First-principles data

At the DFT-LDA level, Re replacing Sn in 2H-SnS2 (1-in-9 replacement) (remark: doubtful: the moment doesn't fit the electron count, so bands are partly filled on this k-mesh) shows a cell spin magnetic moment of 1.386 Bohr magnetons and a maximum spin magnetic moment on a single atom of 0.689 Bohr magnetons.
According to SevenNet-l3i5 (machine-learned potential), SrCrMn2F8 (strontium chromium manganese fluoride) in Cmmm (remark: not the ground state) has a polycrystalline shear modulus in the Voigt-Reuss-Hill approximation of 20.43 GPa, an isotropic Young's modulus in the Voigt–Reuss–Hill (VRH) scheme of 55.52 GPa, a Poisson's ratio (Voigt–Reuss–Hill average) of 0.358, a longitudinal wave speed c_L in a polycrystal of 5.030 km/s, a transverse sound velocity v_t of the polycrystalline aggregate of 2.363 km/s and an elastic Debye temperature θ_D of 319.8 K.
According to rev-vdW-DF2, the (0001) surface of Ti3Nb2Al2 in R-3m (13.3 Å film) (remark: doubtful: it includes the strain energy of another functional's geometry) has a surface energy per unit area of 2.6 J m-2.
At the DFT-LDA level, Pt substituting for Ag (site 2 of 3) in Ag5Cu4 in C2/m (1 in 20) (remark: doubtful: it includes the strain energy of another functional's geometry) shows a substitutional energy of -0.3 eV.
At the r2SCAN meta-GGA level, the (100) surface of Na2Fe2OSe2 in I4/mmm (8.0 Å film) shows a density of states N(E) averaged over approximately E_F ± 0.2 eV of 0.197 states/eV per atom, a DOS spin polarization near E_F of -97.72 % and a maximum spin magnetic moment on a single atom of 3.457 Bohr magnetons.
According to HSE06 hybrid DFT, the (100) surface of Zr4PtCu in I422 (6.6 Å film) has an E_vac − E_F of 3.3 eV.
According to PET-OMat-S (machine-learned potential), a neutral In-site vacancy in Sr2AuIn6 intermetallic in P-3 (27-atom supercell, referenced to the pure elements) has a defect formation energy of 0.9 eV.
At the r2SCAN meta-GGA level, a neutral Y-site vacancy in YCoSb2 (yttrium cobalt antimonide) in P4/nmm (32-atom supercell, referenced to the pure elements) (remark: doubtful) shows a defect formation energy of 3.8 eV.